Calculated properties

1. Rb2CuVS4 (space group Fddd): r²SCAN+rVV10 average Rb Bader charge 0.83 e, average Cu Bader charge 0.52 e, average V Bader charge 1.57 e, average S Bader charge -0.94 e
2. La6Os2PtBr3 (space group C2/m): r²SCAN+rVV10 average La Bader charge 1.39 e, average Os Bader charge -2.00 e, average Pt Bader charge -1.79 e, average Br Bader charge -0.85 e